First-principles data

At the r2SCAN+U level, CuCoO2 (P-1) shows a bulk modulus of 95 GPa.
Measurements on AlN (4-coordinated, P63mc) find a bulk modulus of 194 GPa. At the r²SCAN level, AlN (P42/mnm) shows a bulk modulus of 199 GPa.
According to r²SCAN, VGa (P4/mmm) has a bulk modulus of 134 GPa.
At the r²SCAN level, Mg2Ta7V2Be32C26 (P4/mmm) shows a bulk modulus of 218 GPa.
According to r2SCAN+rVV10, ThTe2 (P-3m1) has a bulk modulus of 21 GPa.
At the r2SCAN+U level, AlVO(BO3) (Pnma) shows a bulk modulus of 177 GPa.
At the r2SCAN+rVV10 level, LiBiSe2 (R-3m) shows a bulk modulus of 43 GPa.
According to r2SCAN+U, Lu2NiMnO6 (P21/c) has a bulk modulus of 201 GPa.
At the r²SCAN level, K3Mg2Mn4Zn6P9 (C2/m) shows a bulk modulus of 48 GPa.
According to r²SCAN, CaMn4Al6Si2 (Immm) has a bulk modulus of 86 GPa.
According to r2SCAN+U, Li2NiMn2AlO8 (P212121) has a bulk modulus of 148 GPa.
As measured, Fe2O3 (hematite, R-3c) has a bulk modulus of 225 GPa (isothermal). At the r2SCAN+U level, Fe2O3 (Imma) shows a bulk modulus of 170 GPa.